Calculated properties

When a (111)-oriented film of CoSi2 (thickness ~9 Å, Cu replacing the outermost Si atoms) is calculated with PBE, the electron work function is 4.3 eV.

We ran PBE on the CoB (001) surface in No. 62 (thickness t = 3.9 Å) and found that its electron work function is 5.2 eV.

We ran r2SCAN on the (100) surface of Sr2LaTaAs4 in C2/m (21.4 Å film) and found that its electron work function is 1.6 eV.

We ran PBE on the TiNbC2 (110) surface in No. 123 (thickness t = 8.8 Å) and found that its electron work function is 3.9 eV.